1. MgO, platinum-for-magnesium substitution, charge -1, spin 1/2, about D4h symmetry, nucleus: Mg with 6 O at 1.99 to 2.12 Å, 4.23 Å from the atom with the most spin, mean of 4 alike: HSE06 hybrid DFT quadrupole coupling eQVzz/h of ²⁵Mg -4.74 MHz, field-gradient asymmetry η 0.14, net spin on the atom (in its Voronoi cell) 0.006 electrons, net s spin on the atom (in its PAW sphere) 0.002 electrons, net p spin on the atom (in its PAW sphere) 0.002 electrons, net d spin on the atom (in its PAW sphere) 0.001 electrons